DFT results

According to r²SCAN, Y2WO6 in P2/c has a formation energy of -3.3 eV/atom. Measurements on it find a formation enthalpy of -2929 kJ/mol.
At the r²SCAN+rVV10 level, CsRbTe in F-43m, No. 216 shows a formation energy of -1.2 eV/atom.
According to r²SCAN, CaHf2GeO7 in Cmcm, No. 63 has a formation energy of -3.2 eV/atom.
At the r²SCAN+rVV10 level, Hg6Cd11SnSe6S12 in P1, No. 1 (nonmagnetic calculation) shows a formation energy of -0.5 eV/atom.
According to r²SCAN, Zr2CSb2 in P-3m1, No. 164 has a formation energy of -0.7 eV/atom.
At the r²SCAN level, KRu4Sb12 in Im-3 shows a formation energy of -0.3 eV/atom.
At the r²SCAN+rVV10 level, Ca3MgCdSb2Te2 in R3m shows a formation energy of -1.3 eV/atom.
At the r²SCAN level, Ir6Pd2B8Br3 in P-1, No. 2 shows a formation energy of -0.2 eV/atom.